Simulation summary

amorphous GaZnO_x (Ga/Zn = 5/1), Ga atom (bonded to 4 O; 3.05 Å from the defect) at interstitial H (charge +1; as a hydroxyl; nearest metals Ga at 2.4 Å, Ga at 2.5 Å, Ga at 2.5 Å, Zn at 3.0 Å and Ga at 3.1 Å); DFT (r2SCAN) (remark: not checked against measurements; a learned potential made the glass; without the cell's charged background, about 0.2 eV higher per unit of positive charge; with the core hole its sign may differ); initial-state Ga 1s core-level binding energy shift relative to the Ga average in the defect-free film: -0.20 eV; defect-induced initial-state shift in the Ga 1s binding energy of the same atom: 0.20 eV
amorphous GaZnO_x (Ga/Zn = 1/1), Ga atom (neighbours O at 1.83, 1.83, 1.84 and 1.85 Å; nearest metal Ga at 3.02 Å), defect-free, melt-quenched sample 5; DFT (r2SCAN) (remark: not checked against measurements; a learned potential made the glass); initial-state Ga 1s core-level binding energy shift relative to the Ga average in the defect-free film: -0.26 eV
amorphous InGaO_x (In/Ga = 1/2), Ga atom (bonded to 4 O; 3.89 Å from the defect) at interstitial H (charge -1; as H on metal; nearest metals Ga at 1.7 Å, In at 1.9 Å, In at 2.4 Å, Ga at 2.9 Å and Ga at 3.4 Å); DFT (r2SCAN) (remark: not checked against measurements; a learned potential made the glass; usually not the lowest form at this charge; without the cell's charged background, about 0.2 eV higher per unit of positive charge; with the core hole its sign may differ); initial-state Ga 1s core-level binding energy shift relative to the Ga average in the defect-free film: -0.41 eV; defect-induced initial-state shift in the Ga 1s binding energy of the same atom: -0.06 eV